Calculated properties

According to r²SCAN+rVV10, a surface O atom (bonded to 5 Mg, and to C of the adsorbate; 0.3 Å above the adsorbate-free surface's top heavy atom) beside intact adsorbed HCOOH on bare MgO(100) (coverage 0.71 per nm²) (remark: at best metastable, as a reacted form is lower) has a smallest bond length d(O–Mg) of 2.12 Å, a largest bonded O–Mg distance of 2.46 Å and an O–C bond length to the adsorbate of 1.49 Å.